Simulation summary

Within r²SCAN+rVV10, Ba3Sn2As4 in C2/c is found to have an enthalpy of formation of -1.00 eV per atom.